DFT results

rev-vdW-DF2 on r²SCAN+rVV10 geometries predicts that lone palladium atom on a free-standing one-layer h-BN membrane with a 21.8° pentagon/heptagon tilt grain boundary of the B-B bonded type (remark: the same calculation in r2SCAN+rVV10 missed its lab check) has a binding energy (at its deepest site, against the free atom, positive if bound) of 1.84 eV, an energy relative to the free atom (at the transition state for passing through) of 1.87 eV, an energy relative to an adatom on the pristine sheet (at its deepest site) of -0.74 eV and an energy relative to an adatom on the pristine sheet (at the transition state for passing through) of 2.98 eV. rev-vdW-DF2 on r²SCAN+rVV10 geometries predicts that Pb (single atom) / free-standing pristine 1L 1H-MoTe$_2$ (remark: the same calculation in r2SCAN+rVV10 missed its lab check) has a binding energy (at its deepest site, against the free atom, positive if bound) of 1.14 eV and an energy relative to the free atom (at the transition state for passing through) of 2.51 eV. RPBE on r²SCAN+rVV10 geometries gives one Au atom on free-standing graphene with a six-atom hole (one ring) whose 6 rim atoms are replaced by O (remark: the same calculation in r2SCAN+rVV10 missed its lab check) a binding energy (at its deepest site, against the free atom, positive if bound) of 0.00 eV and an energy relative to an adatom on the pristine sheet (at its deepest site) of -0.21 eV. rev-vdW-DF2 on r²SCAN+rVV10 geometries predicts that one Y atom on suspended single-layer 1H-MoS$_2$ with two adjacent S2 double vacancies, each an empty column (remark: the same calculation in r2SCAN+rVV10 missed its lab check; a lower state that displaces an atom of the sheet isn't counted) has a binding energy (at its deepest site, against the free atom, positive if bound) of 5.86 eV and an energy relative to an adatom on the pristine sheet (at its deepest site) of -3.32 eV. RPBE on r²SCAN+rVV10 geometries gives one rhenium atom on an unsupported, defect-free monolayer of 1T-HfSe$_2$ (remark: the same calculation in r2SCAN+rVV10 missed its lab check; may not be converged; a second code binds it more weakly) a binding energy (at its deepest site, against the free atom, positive if bound) of 3.25 eV and an energy relative to the free atom (at the transition state for passing through) of -2.12 eV. RPBE on rescaled r²SCAN geometries gives the Ag-F pair (Ag on Cu's site and F on Cu's site) in Cu (copper) [Fm$\bar{3}$m] (108-site supercell) (remark: the same calculation in r2SCAN missed its lab check on indium's pairs in Cu and Ag) a binding energy (of the most stable configuration found, positive if they attract) of 0.146 eV. r²SCAN+rVV10 gives one Ta atom on free-standing monolayer 1H-WS2 with two neighbouring empty S columns (remark: this method missed its lab check) a binding energy (at its deepest site, against the free atom, positive if bound) of 6.89 eV, an energy relative to the free atom (at the transition state for passing through) of -4.30 eV, an energy relative to bulk Ta (at its deepest site) of 1.41 eV, an energy relative to bulk Ta (at the transition state for passing through) of 4.01 eV, an energy relative to an adatom on the pristine sheet (at its deepest site) of -4.54 eV and an energy relative to an adatom on the pristine sheet (at the transition state for passing through) of -1.94 eV. r²SCAN+rVV10 gives one Cr atom on a free-standing octahedral (1T) ZrS$_2$ monolayer missing one S atom from its upper face (remark: this method missed its lab check) a binding energy (at its deepest site, against the free atom, positive if bound) of 2.75 eV, an energy relative to the free atom (at the transition state for passing through) of 0.01 eV, an energy relative to bulk Cr (at its deepest site) of 1.00 eV, an energy relative to bulk Cr (at the transition state for passing through) of 3.76 eV, an energy relative to an adatom on the pristine sheet (at its deepest site) of 0.02 eV and an energy relative to an adatom on the pristine sheet (at the transition state for passing through) of 2.78 eV.